- Al-doped a-Ti<sub>0.33</sub>(Si,Ge)0.67/Si<sub>0.5</sub>Ge<sub>0.5</sub> contact (sample 4, dopant on Ge site 4 in plane 3, next to 1 Ti, 1 Ge and 3 Si): a tunnelling model on HSE06 + spin-orbit coupling log10 of the specific contact resistance in Ω cm² -9.17
- Sn in a void on the film side of the a-Ti<sub>0.50</sub>Si<sub>0.50</sub>/Si interface (sample 1, site 1, coordinated by 1 Ti and 8 Si): a tunnelling model on HSE06 + spin-orbit coupling log10 of the specific contact resistance in Ω cm² -9.25
- substitutional P on Si site 3 (4 Si neighbours) in plane 5 of the a-Ti<sub>0.50</sub>(Si,Ge)0.50/Si<sub>0.5</sub>Ge<sub>0.5</sub> interface (wide sample 4): a tunnelling model on HSE06 + spin-orbit coupling log10 of the specific contact resistance in Ω cm² -9.21
- S replacing Si in atomic layer 4 of the interface between amorphous Ti<sub>0.50</sub>(Si,Ge)0.50 and Si<sub>0.5</sub>Ge<sub>0.5</sub> (site 3, coordinated to 2 Ge and 2 Si, wide sample 3): a tunnelling model on HSE06 + spin-orbit coupling log10 of the specific contact resistance in Ω cm² -9.21
- indium dopant replacing silicon at site 1 of atomic plane 2 (coordinated by 4 Si) at the interface between silicon and amorphous Ti<sub>0.33</sub>Si<sub>0.67</sub>, sample 2: a tunnelling model on r²SCAN (VASP, relaxed) log10 of the specific contact resistance in Ω cm² -9.11
- B for Si in plane 1 (site 3, with 3 Co and 2 Si as neighbours) at a contact of amorphous Co0.50Si0.50 on Si, sample 4: a tunnelling model on HSE06 + spin-orbit coupling log10 of the specific contact resistance in Ω cm² -9.07
- In substituting for Si in atomic layer 1 of the interface between amorphous Co<sub>0.50</sub>Si<sub>0.50</sub> and Si (site 2, coordinated by 3 Co and 4 Si, sample 1): a tunnelling model on r²SCAN (VASP, unrelaxed) log10 of the specific contact resistance in Ω cm² -9.17
- antimony dopant replacing silicon at site 3 of atomic plane 3 (coordinated by 4 Si) at the interface between silicon and amorphous Ni<sub>0.50</sub>Si<sub>0.50</sub>, sample 4: a tunnelling model on r²SCAN (VASP, unrelaxed) log10 of the specific contact resistance in Ω cm² -9.42
- sample 4 of the C-doped a-Ti<sub>0.62</sub>Si<sub>0.38</sub>/Si contact (dopant on Si site 11 of the film, coordination shell of 9 Ti): a tunnelling model on HSE06 + spin-orbit coupling log10 of the specific contact resistance in Ω cm² -9.22
- As for Si in the film (site 10, with 4 Ti and 4 Si as neighbours) at a contact of amorphous Ti0.50Si0.50 on Si, sample 6: a tunnelling model on HSE06 + spin-orbit coupling log10 of the specific contact resistance in Ω cm² -9.21
- phosphorus dopant replacing silicon at site 1 of atomic plane 5 (coordinated by 4 Si) at the interface between silicon and amorphous Ti<sub>0.33</sub>Si<sub>0.67</sub>, sample 1: a tunnelling model on HSE06 + spin-orbit coupling log10 of the specific contact resistance in Ω cm² -9.50
- B substituting for Si in atomic layer 1 of the interface between amorphous Ti<sub>0.50</sub>Si<sub>0.50</sub> and Si (site 3, coordinated by 4 Ti and 2 Si, sample 14): a tunnelling model on HSE06 + spin-orbit coupling log10 of the specific contact resistance in Ω cm² -8.57
- selenium dopant replacing silicon at site 2 of atomic plane 2 (coordinated by 4 Si) at the interface between silicon and amorphous Ni<sub>0.50</sub>Si<sub>0.50</sub>, sample 4: a tunnelling model on HSE06 + spin-orbit coupling log10 of the specific contact resistance in Ω cm² -9.21
- Sb substituting for Si in atomic layer 1 of the interface between amorphous Co<sub>0.50</sub>Si<sub>0.50</sub> and Si (site 3, coordinated by 4 Co and 2 Si, sample 2): a tunnelling model on HSE06 + spin-orbit coupling log10 of the specific contact resistance in Ω cm² -8.87
- boron dopant replacing silicon at site 2 of atomic plane 3 (coordinated by 4 Si) at the interface between silicon and amorphous Hf<sub>0.50</sub>Si<sub>0.50</sub>, sample 1: a tunnelling model on HSE06 + spin-orbit coupling log10 of the specific contact resistance in Ω cm² -9.18
- S-doped a-Ti<sub>0.50</sub>Ge<sub>0.50</sub>/Ge contact (sample 2, dopant on Ge site 7 in the film, coordination 4 Ti + 1 Ge): a tunnelling model on HSE06 + spin-orbit coupling log10 of the specific contact resistance in Ω cm² -9.11
- phosphorus dopant replacing silicon at site 1 of atomic plane 5 (coordinated by 4 Si) at the interface between silicon and amorphous Hf<sub>0.50</sub>Si<sub>0.50</sub>, sample 2: a tunnelling model on HSE06 + spin-orbit coupling log10 of the specific contact resistance in Ω cm² -9.49
- B-on-Ge substitutional defect with 1 Ti and 4 Ge neighbours in the amorphous Ti<sub>0.33</sub>(Si,Ge)0.67 overlayer on Si<sub>0.5</sub>Ge<sub>0.5</sub> (contact sample 2, site 1): a tunnelling model on HSE06 + spin-orbit coupling log10 of the specific contact resistance in Ω cm² -9.13
- phosphorus dopant replacing silicon at site 1 of atomic plane 3 (coordinated by 4 Si) at the interface between silicon and amorphous Pt<sub>0.50</sub>Si<sub>0.50</sub>, sample 2: a tunnelling model on HSE06 + spin-orbit coupling log10 of the specific contact resistance in Ω cm² -9.20
- Se for Ge in plane 5 (site 3, with 1 Ge and 3 Si as neighbours) at a contact of amorphous Ti0.33(Si,Ge)0.67 on Si0.5Ge0.5, sample 4: a tunnelling model on HSE06 + spin-orbit coupling log10 of the specific contact resistance in Ω cm² -9.40